indium phosphide, +1% biaxial strain in the (001) plane by SCAN → electron effective mass 0.05 m_0 [expt.: unstrained InP (F-43m): electron mass = 0.078 m_e (Γ valley)]
HfSnSe₄ in P4/mmm, #123, at 1 GPa by PBE → unit-cell edge length a 4.619 Å, unit cell dimension c 6.980 Å, theoretical density 6.837 g/cm^3, average nearest-neighbor distance 2.832 Å
SrPbBi₄O₈ in Amm2, #38 by PBE → electron effective mass 0.54 m_0
AlBNP in P3m1, #156, on the lattice of GaBNP by PBE → lowest zone-center optical phonon frequency (negative if imaginary) 187.1 1/cm
LiNbO3-type manganese metastannate by PET-OMat-S (machine-learned potential) (remark: without LO-TO splitting) → ω_max(Γ) 628 1/cm
MgCd₂STe₂ in Imm2, #44, +2% biaxial strain in the (100) plane by HSE06@PBE → computed bandgap 1.33 eV
HfSnS₂Te₂ in P3m1, #156, +1% biaxial strain in the (0001) plane, other dimensions held by optB88-vdW → DOS within ~0.2 eV of E_F 0.255 states/eV per atom
NbMo₃S₄Se₄ in P3m1, #156, +4.5% biaxial strain in the (0001) plane by PBE+D3(BJ) → unit-cell edge length a 3.388 Å, unit cell dimension c 24.31 Å, theoretical density 5.668 g/cm^3, average nearest-neighbor distance 2.504 Å, shortest center-to-vertex distance in the Nb coordination polyhedron 2.586 Å, longest Nb bond length in the first coordination shell 2.587 Å